- ScTiOsO6 (P42nm): r2SCAN+U largest atomic moment 1.31 μB, magnetisation 0.00 T, lead of parallel spins over the best other order -43 meV per magnetic atom
- MnTiGe2 (Pbam): r2SCAN largest atomic moment 2.67 μB, magnetisation 0.00 T, size of the spin polarisation at Fermi level 0.00 %, lead of parallel spins over the best other order -30 meV per magnetic atom
- WFeN2 (P63/mmc): r2SCAN largest atomic moment 3.41 μB, magnetisation 1.19 T, size of the spin polarisation at Fermi level 100 %, lead of parallel spins over the best other order 17.6 meV per magnetic atom
- BiTiRuO6 (P312): r2SCAN largest atomic moment 1.54 μB, magnetisation 0.00 T, lead of parallel spins over the best other order -32 meV per magnetic atom
- Fe3MnV4 (P-4m2): r2SCAN largest atomic moment 2.88 μB, magnetisation 0.82 T, size of the spin polarisation at Fermi level 31 %, lead of parallel spins over the best other order 39 meV per magnetic atom
- Ti7Si (Im-3m): r2SCAN (remark: the magnetic order is undecided) largest atomic moment 1.01 μB, magnetisation 0.64 T, size of the spin polarisation at Fermi level 6 %, lead of parallel spins over the best other order 1 meV per magnetic atom
- VCu2O3 (C2/m): r2SCAN+U largest atomic moment 1.20 μB, magnetisation 0.17 T, size of the spin polarisation at Fermi level 100 %, lead of parallel spins over the best other order -44 meV per magnetic atom
- Fe21Zn2Mg7O39N (P1): r2SCAN largest atomic moment 3.92 μB, magnetisation 1.01 T, lead of parallel spins over the best other order -166 meV per magnetic atom
- Co2La2S5 (P-4m2): r2SCAN+rVV10 largest atomic moment 2.27 μB, magnetisation 0.00 T, lead of parallel spins over the best other order -113 meV per magnetic atom
- VGaO3 (R-3): r2SCAN+U largest atomic moment 1.50 μB, magnetisation 0.00 T, lead of parallel spins over the best other order -18 meV per magnetic atom
- Co3TeO5 (P3121): r2SCAN+U+rVV10 (remark: the magnetic order is undecided) largest atomic moment 2.56 μB, magnetisation 0.11 T, lead of parallel spins over the best other order -32 meV per magnetic atom
- InZn2O4 (C2/m): r2SCAN (remark: the magnetic order is undecided) largest atomic moment 0.33 μB, magnetisation 0.04 T, lead of parallel spins over the best other order 0.0 meV per magnetic atom
- CrMgCuTe3 (P3m1): r2SCAN+rVV10 (remark: the magnetic order is undecided) largest atomic moment 3.53 μB, magnetisation 0.25 T, size of the spin polarisation at Fermi level 60 %, lead of parallel spins over the best other order 0.0 meV per magnetic atom
- SnMnCo2 (Fm-3m): r2SCAN largest atomic moment 3.40 μB, magnetisation 1.15 T, size of the spin polarisation at Fermi level 29 %, lead of parallel spins over the best other order 103 meV per magnetic atom [lab value: ordered moment = 3.6 μB (L2_1, for Mn); SnMnCo2 (Fm-3m): saturation magnetisation = 0.993 T (298 K, effective magnetisation, includes small anisotropy contribution; 100 nm film, ferromagnetic resonance)]
- V3MgO4 (Pm-3m): r2SCAN+U largest atomic moment 2.20 μB, magnetisation 0.00 T, lead of parallel spins over the best other order -266 meV per magnetic atom
- Al4CrV (C2): r2SCAN largest atomic moment 2.93 μB, magnetisation 0.00 T, size of the spin polarisation at Fermi level 0.00 %, lead of parallel spins over the best other order -145 meV per magnetic atom